Calculated properties

Calculations on BiOBr (Pnma) (+1.5% biaxial strain in the (001) plane) with r2SCAN yield an a of 7.510 angstrom, a unit cell dimension b of 3.972 angstrom, a c-axis lattice parameter of 9.220 angstrom, a volumetric mass density of 7.364 g/cm3, an average nearest-neighbour interatomic distance of 2.454 angstrom and a shortest Bi–X distance (X in the first shell) of 2.146 angstrom. Experimentally, unstrained BiOBr (tetragonal, P4/nmm) has a density of 8.11 g/cm³. Calculations on Ba3Sn2 (P43212, #96) (uniaxial [001] strain of +1%) with PBEsol yield a V/N of 38.2 Å3/atom.